DFT results

Crystal, Case, Theory, Remark, Enthalpy at 298 K relative to the separated reactants [kJ/mol]
the product complex of the gas-phase protolysis TaCp(CO)4 + N2H4 → Ta(NH2NH)(CO)4 + CpH, singlet, ωB97M-V//ωB97X-D3(BJ), not checked against measurements, 101.5
reactant complex of the gas-phase reaction MoCp2 + cyclo[NHSiH2NHSiH2] → MoH(cyclo[NSiH2NHSiH2])Cp2, triplet; second reactant: a molecular model of a silazane ring of two Si; surface modeled: silicon nitride, PW6B95-D3(BJ)//ωB97X-D3(BJ), not checked against measurements; a structure keeps a stray imaginary mode, -24.3
intermediate of the gas-phase ligand exchange MoCp2Cl2 + SiH3N(CH3)2 → Mo(N(CH3)2)Cp2Cl + SiH3Cl, "singlet electronic state, Si still bonded to N and Mo newly bonded to N, no other reacting bonds present", r²SCAN-D4//ωB97X-D3(BJ), not checked against measurements, 84.9
product complex (PC) for the ligand exchange HfH3Cl(g) + SiH4(g) → HfH4(g) + SiH3Cl(g), multiplicity: singlet, ωB97M-V//ωB97X-D3(BJ), not checked against measurements, 98.8